According to N12, Fe3CoNi4 (space group P4/mmm) (on the lattice of Fe3CoPt4) has a magnetization M of 1.55 μB/atom. At the DFT-PBEsol level, Cs4RbAuO2Te (space group P4/mmm) shows an atomic volume of 36.8 Å³ per atom. According to DFT-PBEsol, Sc2TaCo (space group Imm2) (+1% biaxial strain in the (010) plane) has a density of states within about 0.2 eV of the Fermi energy of 0.927 states/eV per atom, a Fermi velocity averaged over the Fermi surface of 2.565 10⁵ m/s, a strain energy of 2.461 meV/atom and a ⟨σ∥⟩ (tension positive) of 2.212 GPa. At the DFT-r2SCAN level, MgZn5S3Te3 (space group P3m1) shows an electron band mass of 0.18 m_0. At the BEEF-vdW level, La2Ni4InSi3 (space group P-4m2) (-4.5% uniaxial strain along [100]) shows a calculated VBM–CBM gap of 0.00 eV. According to DFT-r2SCAN, Cr3Pt5 (space group P4/mmm) has an E_form of -0.27 eV atom⁻¹. When AgInSe2 (I-42d) is measured, the formation enthalpy is -241.8 kJ/mol. According to DFT-r2SCAN, AgInSe2 (space group P42/m) has an E_form of -0.43 eV atom⁻¹. According to DFT-r2SCAN, Sc4AuCu2Zn (space group R-3m) has a C33 of 169.5 GPa, a C44 of 39.74 GPa, a Voigt-Reuss-Hill Poisson ratio ν_VRH of 0.303, a longitudinal acoustic velocity (polycrystalline average) of 4.857 km s⁻¹, a S-wave velocity of the polycrystalline material of 2.582 km s⁻¹ and a θD from elastic constants of 327.8 K. According to DFT-PBEsol, La4Au3Li (space group Pmm2) has a crystallographic density Dx of 8.955 g/cm3, a mean nearest-neighbor separation of 3.031 Å, an a-axis lattice constant of 3.946 Å, a lattice parameter b of 4.772 Å, a length of lattice vector c of 11.36 Å and a Li-site bond length averaged over the 9 nearest neighbours of 3.128 Å. According to PBEsol+DMFT, RuCoSi (space group P4/nmm) (+1.5% biaxial strain in the (001) plane) has a maximum PM-phase persistent d-shell moment of 0.305 Bohr magnetons, a largest instantaneous d-shell moment m_inst of 1.506 Bohr magnetons and a quasiparticle mass enhancement of 1.458. At the DFT-r2SCAN level, InGa5AsSb5 (space group P3m1) (-1.2% uniaxial strain along [0001]) shows an average transverse strain of 0.242 %. At the AM05 level, NbNi (space group P4/mmm) (on the lattice of NbPd) shows a magnetization M of 0.00 μB/atom.